N,N'-dimethylacetamidinate detachment from adsorbed Al(Me-amd)(C2H5) on aluminum-terminated NiAl(100), leaving Al(C2H5)* and Me-amd*, Me-amd: N,N'-dimethylacetamidinate | rev-vdW-DF2 | aluminum-nitrogen distance in the activated complex (bond being broken) 2.54 angstrom | modulus of the imaginary harmonic frequency of the transition structure on a rigid slab 79 1/cm | ZPE difference between transition state and initial state 0.02 eV